Calculated properties

As measured, Mg0.5Zn0.5O (alloy) has a band gap of 4.5 eV (film). Within WC, Cl on the O site in rhombohedral ordered Mg0.5Zn0.5O (space group R-3m, rhombohedral) (-3% (0001) biaxial strain ({111} of the parent cubic lattice), 1 out of 14 replaced) is found to have a calculated widest gap in the density of states around EF of 2.461 eV and a calculated electronic gap between occupied and empty levels of 0.000 eV.

Bi on the Nb site (next to 6 S) in hexagonal NbSSe (space group P-6m2, hexagonal) (site fraction 1/8) was studied in DFT-r2SCAN (remark: doubtful: it includes the strain energy of another functional's geometry), where its substitution energy E_sub equals 3.99 eV.

Ti on the In site in tetragonal InGa2AlAs4 (space group P-4m2, tetragonal) (site fraction 1/4) was studied in DFT (LDA), where its total magnetic moment per cell equals 0.925 Bohr magnetons and its largest atomic spin magnetic moment equals 0.712 Bohr magnetons.

Within DFT (LDA), a (11-20)-oriented trigonal ordered Cd0.75Zn0.25Se surface (space group P3m1, trigonal) (4.2 Å thick layer) is found to have an ionization potential of 6.06 eV.